hexagonal AuInO2 [P63/mmc], (11-20)-oriented surface
functional: r2SCAN
surface energy: 1.03 J/m²

Fe6CoGe [P4/mmm], (100) surface
functional: r2SCAN
surface energy: 2.18 J/m²

orthorhombic Hf(CN2)2 (hafnium carbodiimide) [Pbcn], (001)-oriented surface
functional: r2SCAN+rVV10
surface energy: 0.67 J/m²

γ-Bi2MoO6, (011)-oriented surface
functional: r2SCAN+rVV10
surface energy: 0.84 J/m²

orthorhombic Cu2HgSe2SiTe2 [Fmm2], (001)-oriented surface
functional: r2SCAN
surface energy: 0.30 J/m²

hexagonal AuKTe [P63/mmc], (11-22)-oriented surface
functional: r2SCAN+rVV10
surface energy: 0.40 J/m²

monoclinic In2OTi6 [C2/m], (001)-oriented surface
functional: r2SCAN
surface energy: 1.57 J/m²

monoclinic GaPrTe2 [P21/m], (100)-oriented surface
functional: r2SCAN+rVV10
surface energy: 0.64 J/m²

cubic Hg4S3Se [P-43m], (110)-oriented surface
functional: r2SCAN
surface energy: 0.23 J/m²

ZnAl2GeN4 [Pmn21], (230) surface
functional: r2SCAN
surface energy: 2.12 J/m²

orthorhombic Ag2BaTe2 [Pnma], (110)-oriented surface
functional: r2SCAN
surface energy: 0.43 J/m²

monoclinic P4TiW3 [Pm], (011)-oriented surface
functional: PBEsol
surface energy: 1.89 J/m²

cubic PtGe2 (platinum digermanide) [Fm-3m], (211)-oriented surface
functional: r2SCAN
surface energy: 0.82 J/m²

rhombohedral HgRh4Y3 [R-3m], (02-21)-oriented surface
functional: r2SCAN
surface energy: 1.51 J/m²

tetragonal LaCuOTe (lanthanum copper oxytelluride) [P4/nmm], (103)-oriented surface
functional: r2SCAN
surface energy: 0.65 J/m²

trigonal Ba3CdTa2O9 (barium cadmium tantalate) [P-3m1], (10-10)-oriented surface
functional: r2SCAN
surface energy: 1.08 J/m²

Ta4AlC3 [P63/mmc], (10-10) surface
functional: r2SCAN
surface energy: 2.17 J/m²

Ba2Mg(BO3)2 [R-3m], (0001) surface
functional: r2SCAN
surface energy: 0.44 J/m²

tetragonal CN2Ti6 [P42/mnm], (113)-oriented surface
functional: r2SCAN
surface energy: 2.62 J/m²

KPaO3 [Pm-3m], (100) surface
functional: r2SCAN
surface energy: 0.91 J/m²

NbIBr2Cl [Immm], (103) surface
functional: r2SCAN+rVV10
remark: may be polar
surface energy: 0.27 J/m²

hexagonal PaPt3 [P63/mmc], (10-10)-oriented surface
functional: r2SCAN
surface energy: 1.61 J/m²

orthorhombic CuSc3 [Pnma], (010)-oriented surface
functional: r2SCAN
surface energy: 1.55 J/m²

L12 Mn3Sb [Pm-3m], (100) surface
functional: r2SCAN
surface energy: 1.08 J/m²